[DFT (r2SCAN)] vacancy-ordered double perovskite PtRb2Br6 (Fm-3m): r2SCAN-calculated ε_inf = 3.97
[r²SCAN+rVV10] SOF4 (C2/c): formation energy = -1.60 eV/atom
[r²SCAN+rVV10] Na2SiN2 (Ibam): mass density = 2.76 g cm⁻³, formation energy ΔEcp relative to the most competing phases = -19 meV atom⁻¹, E_coh = 4.15 eV/atom
[DFT (PBE)] AlScO (P4/nmm): mass density = 2.92 g cm⁻³, E_coh = 5.50 eV/atom, DOS at EF = 0.36 per eV per atom
[DFT (r2SCAN)] Lu3Ni2Tl4 (P-6): mass density = 12.68 g cm⁻³, E_coh = 3.71 eV/atom, DOS at EF = 0.302 per eV per atom
[DFT (r2SCAN)] double perovskite ReMnCa2O6: magnetic moment = 0.00 μ_B/atom
[DFT (PBE)] W6Fe7 (R-3m): volume = 13.0 A^3/atom
[DFT (PBE)] AgO (P63/mmc): mass density = 7.95 g cm⁻³, formation energy ΔEcp relative to the most competing phases = 217 meV atom⁻¹, E_coh = 2.71 eV/atom, DOS at EF = 0.81 per eV per atom; vs experimental value: AgO (P21/c): density = 7.483 g/cm³ (298 K)
[r²SCAN+D4] As2F8 (P1): volume = 14.4 A^3/atom
[DFT (r2SCAN)] 2H-MnBaO3 (P6_3/mmc): r2SCAN saturation magnetization μ_0M_s = 0.00 T
[diffusion Monte Carlo on cohesion (with LDA's fixed nodes, against r²SCAN+rVV10)] B4C (Cm): DMC correction to the cohesive energy = -0.23 eV/atom
[DFT (r2SCAN)] Ca4FeO5 (R-3m): volume = 12.8 A^3/atom
[r²SCAN+rVV10] KRbSe (Pnma): volume = 35.1 A^3/atom
[DFT (PBE)] Au4Ho (Pmm2): formation energy = -0.58 eV/atom
[DFT (r2SCAN)] Al3Cr4Y2C3 (C2/m): volume = 13.8 A^3/atom
[r²SCAN+U] Ti2InKO6 (Pmc2_1): mass density = 5.07 g cm⁻³, formation energy ΔEcp relative to the most competing phases = 108 meV atom⁻¹
[DFT (r2SCAN)] CuLuTeSe (P3m1): magnetic moment = 0.00 μ_B/atom
[hybrid DFT (HSE06)] Na7Ge2SbO10 (C2/m): calculated minimum vertical gap between the valence and conduction bands = 4.06 eV
[hybrid DFT (HSE06)] NiMg3O4 (Pm-3m): formation energy = -2.48 eV/atom
[DFT (PBE)] wurtzite-stannite Cu2CdGeS4 (Pmn21): magnetic moment = 0.00 μ_B/atom
[DFT (PBE)] anti-Ruddlesden-Popper Sr4Sb2O (I4/mmm): magnetic moment = 0.00 μ_B/atom
[r²SCAN+U] VCdLiO4 (Cmcm): magnetic moment = 0.00 μ_B/atom
[DFT (r2SCAN)] LuTmO3 (R32) (remark: 4f moments left out): magnetic moment = 0.00 μ_B/atom
[DFT (r2SCAN)] MoNbLaKO6 (C2/m): volume = 13.0 A^3/atom